DFT results

Formula, Case, Functional, Remark, log10 of the ratio of the uptake rate on Mo(110) to that on Si₃N₄ at 150 °C, log10 of the ratio of the uptake rate on Mo(110) to that on Si₃N₄ at 250 °C, log10 of the ratio of the uptake rate on Mo(110) to that on Si₃N₄ at 350 °C
bare Mo(110) against amorphous Si₃N₄ having 4.3 NH₂ and 4.3 NH sites per nm², "initial uptake of tricarbonyl(cycloheptatriene)molybdenum after the inhibitor ethanol (100 Pa; a layer with a one-molecule gap in each cell wherever it stays), precursor at 10 Pa", transition-state theory on optB88-vdW//r2SCAN+rVV10 (no better than guessing on published processes), "r2SCAN+rVV10 missed its lab check on sticking probabilities; first steps on ideal surfaces, not a film's selectivity; one patch of a glass that a learned potential made; the slab has a lower form; this approach missed its lab check on selectivity; uptake on Mo(110) is rough; uptake on Si3N4 is rough", -2.0, -2.1, -2.1